{"compound": "monoclinic NaCaSiO₃(OH)", "space_group": "P2₁", "method": "r2SCAN meta-GGA", "r2SCAN gap without the coupling [eV]": 5.24}
{"compound": "triclinic Tl₃AuO₆", "space_group": "P1̄", "method": "r2SCAN meta-GGA", "interband ε2 (3 eV)": 5.9, "interband ε2 (5 eV)": 5.4}
{"compound": "rhombohedral Ca₂Pd₃Au", "space_group": "R3̄m", "method": "r2SCAN meta-GGA", "interband ε2 (3 eV)": 9.4, "interband ε2 (5 eV)": 4.5}
{"compound": "trigonal Ce₂PbAt₂", "space_group": "P3̄m1", "method": "r2SCAN+rVV10", "density [g/cm³]": 7.34, "formation energy with spin-orbit coupling [eV/atom]": -1.035}
{"compound": "rhombohedral RhPuF₆", "space_group": "R3̄", "method": "r2SCAN meta-GGA", "sizes of spin moments (with spin-orbit coupling, Pu) [μB]": 4.16, "net spin moment (with spin-orbit coupling) [μB per formula unit]": 4.86}
{"compound": "orthorhombic La₄AgGaO", "space_group": "Cmcm", "method": "r2SCAN meta-GGA", "plasma frequency [eV]": 1.09, "rms Fermi velocity [×10⁵ m/s]": 2.19, "resistivity times mean free path [×10⁻¹⁶ Ω m²]": 100, "lowest plasma frequency [eV]": 0.97, "highest plasma frequency [eV]": 1.23, "resistivity times mean free path along best axis [×10⁻¹⁶ Ω m²]": 86.1}
{"compound": "LiSrPd", "space_group": "P4/nmm", "method": "r2SCAN meta-GGA", "mean Bader charge (Li) [e]": 0.85, "mean Bader charge (Sr) [e]": 1.23, "mean Bader charge (Pd) [e]": -2.08}
{"compound": "orthorhombic RbPtO₂", "space_group": "Cmcm", "method": "r2SCAN meta-GGA", "gap slope with pressure [meV/GPa]": 5.5, "computed gap slope with log volume [eV]": -0.11, "computed least direct gap slope with log volume [eV]": -0.09, "log moment slope with log volume": 0.10, "hydrostatic bulk modulus [GPa]": 19.4}
{"compound": "orthorhombic Cs₃Ge₂Br₃Cl₄", "space_group": "Imm2", "method": "r2SCAN+rVV10", "electron density of states mass [m_e]": 0.89, "effective density of conduction states at 300 K [per cm³]": 2.1e+19, "distance to the next conduction band [eV]": 0.20, "hole mass [m_e]": 0.22, "hole density of states mass [m_e]": 0.62, "effective density of valence states at 300 K [per cm³]": 1.2e+19}
{"compound": "LiTeO2Br", "space_group": "P21/m", "method": "r2SCAN+rVV10 shifted to the HSE06 gap", "refractive index at 589 nm (at 42° from a)": 2.10, "refractive index at 589 nm (along b)": 2.35, "refractive index at 589 nm (at 37° from c)": 2.38}
{"compound": "rhombohedral Ca₃YNi₈", "space_group": "R3m", "method": "r2SCAN meta-GGA", "magnetisation [T]": 0.089, "spin polarisation at Fermi level [%]": -32}
{"compound": "tetragonal La₂Pd₃CuSi₄", "space_group": "P4̄m2", "method": "r2SCAN meta-GGA", "states at the Fermi level [per eV per atom]": 0.38}
{"compound": "monoclinic C₁₀H₁₀Cl₄N₄Zn", "space_group": "C2/c", "method": "r2SCAN+rVV10", "mean Bader basin volume (Zn) [Å³]": 11.4, "mean Bader basin volume (C) [Å³]": 9.6, "mean Bader basin volume (N) [Å³]": 15.4, "mean Bader basin volume (H) [Å³]": 5.2, "mean Bader basin volume (Cl) [Å³]": 30.4}
{"compound": "tetragonal Pt₅SnGe", "space_group": "P4/mmm", "method": "r2SCAN meta-GGA", "elastic constant (C11) [GPa]": 292, "elastic constant (C12) [GPa]": 189, "elastic constant (C13) [GPa]": 167, "elastic constant (C33) [GPa]": 296, "elastic constant (C44) [GPa]": 74.8, "elastic constant (C66) [GPa]": 104}
{"compound": "monoclinic Rb₂NpSbTe₄", "space_group": "P2/m", "method": "r2SCAN+rVV10", "distance to the next valence band of its spin [eV]": 0.00}
{"compound": "monoclinic ordered PdGa₀.₅Al₀.₅", "space_group": "P2₁", "method": "r2SCAN meta-GGA", "mean interband ε2 from 800 to 2500 nm": 32}
{"compound": "Nb4C2AsS", "space_group": "P-6m2", "method": "r2SCAN meta-GGA", "field gradient Vzz (S) [×10²¹ V/m²]": 3.10, "field gradient's asymmetry (S)": 0.00, "quadrupole coupling size (S) [MHz]": 5.19, "highest NQR line (S) [MHz]": 2.60}
{"compound": "rhombohedral Sc₄Ni₂PtCu", "space_group": "R3̄m", "method": "r2SCAN meta-GGA", "nearest neighbours (Sc–Cu) [Å]": 2.75, "nearest neighbours (Sc–Ni) [Å]": 2.76, "nearest neighbours (Sc–Pt) [Å]": 2.78}
{"compound": "cubic Ni₃FeSe₄", "space_group": "P4̄3m", "method": "r2SCAN meta-GGA", "bulk modulus [GPa]": 44}
{"compound": "monoclinic Cs₂ThCl₈", "space_group": "C2/m", "method": "r2SCAN+rVV10", "mean Bader basin volume (Cs) [Å³]": 38.9, "mean Bader basin volume (Th) [Å³]": 20.2, "mean Bader basin volume (Cl) [Å³]": 34.1}
{"compound": "SnGe2Te2Se", "space_group": "Cmc21", "method": "HSE06 hybrid DFT", "computed least direct gap [eV]": 1.01, "computed band gap with spin-orbit coupling [eV]": 0.79, "computed least direct gap with spin-orbit coupling [eV]": 0.95}
{"compound": "Sr2MgPt7P3", "space_group": "I-4m2", "method": "r2SCAN meta-GGA", "unscreened plasma energy of free electrons [eV]": 2.45, "least unscreened plasma energy over polarisations [eV]": 1.27, "lowest plasmon [eV]": 15.54, "plasmonic quality −ε1/ε2 at 633 nm": 0.23, "sunlight absorbed by an opaque piece [%]": 42, "daylight through a 10 nm film [%]": 29}
{"compound": "hexagonal LiAsF₆·3H₂O", "space_group": "P6₃mc", "method": "r2SCAN+rVV10", "shear modulus [GPa]": 12.8, "Young's modulus [GPa]": 32.7, "Poisson ratio": 0.27, "density [g/cm³]": 2.65, "hydrostatic bulk modulus [GPa]": 22.9, "universal anisotropy index": 0.38}
{"compound": "monoclinic Na₂USnSe₄", "space_group": "P2/m", "method": "r2SCAN+rVV10", "electron density of states mass [m_e]": 7.7, "effective density of conduction states at 300 K [per cm³]": 5.3e+20, "distance to the next conduction band of its spin [eV]": 0.13, "hole mass [m_e]": 1.9, "hole density of states mass [m_e]": 5.0, "effective density of valence states at 300 K [per cm³]": 2.8e+20}
{"compound": "rhombohedral AgSbTe₂", "space_group": "R3̄m", "system": "121Sb Mössbauer parameters", "method": "r2SCAN+rVV10", "isomer shift against InSb (Sb) [mm/s]": -5.97, "quadrupole coupling (Sb) [mm/s]": 0.07, "field gradient Vzz (Sb) [×10²¹ V/m²]": -0.152, "field gradient's asymmetry (Sb)": 0.00}
{"compound": "orthorhombic Nb₂FeB₂", "space_group": "Cmmm", "method": "r2SCAN meta-GGA", "magnetic moment [μB per atom]": 0.42}
{"compound": "monoclinic C₄H₉NO₄S", "space_group": "Pc", "method": "r2SCAN+rVV10", "distance to the next valence band [eV]": 0.00}
{"compound": "hexagonal Zr₅PdSb₃", "space_group": "P6₃/mcm", "method": "r2SCAN meta-GGA", "absorption of a small sphere in water (400 to 700 nm) [μm²/μm³]": 15, "absorption of a small sphere in water (700 to 1350 nm) [μm²/μm³]": 5.5}
{"compound": "monoclinic Bi₃TiTaO₉", "space_group": "P2₁", "method": "r2SCAN meta-GGA", "nearest neighbours (Ti–O) [Å]": 1.78, "nearest neighbours (Ta–O) [Å]": 1.86, "nearest neighbours (Bi–O) [Å]": 2.18}
{"compound": "V13Al3", "space_group": "Amm2", "method": "r2SCAN meta-GGA", "mean Bader charge (V) [e]": 0.07, "mean Bader charge (Al) [e]": -0.31}
{"compound": "tetragonal Ti₈Co₃Al₄", "space_group": "P4̄m2", "method": "r2SCAN meta-GGA", "electrons per atom (filled shells, Ti 3d)": 2.9, "band centre from the Fermi level (filled shells, Ti 3d) [eV]": -1.51, "electrons per atom (filled shells, Co 3d)": 7.9, "band centre from the Fermi level (filled shells, Co 3d) [eV]": -2.27, "electrons per atom (filled shells, Al 3p)": 2.6, "band centre from the Fermi level (filled shells, Al 3p) [eV]": -2.66}
{"compound": "cubic ZnCo₄S₈", "space_group": "F4̄3m", "method": "r2SCAN meta-GGA", "magnetic moment [μB per atom]": 0.00}